Calculations on monoclinic Mo2Ba3As4 (space group Cm) with r²SCAN yield a density of 5.67 g cm⁻³, an energy above the convex hull of competing phases of 47 meV/atom, a cohesion energy of 4.14 eV per atom and a total density of states (TDOS) at E_F of 0.07 per eV per atom.
With r2SCAN+rVV10, we obtain for Cr4Se3S3 (space group Cmc21) a heat of formation of -0.92 eV per atom.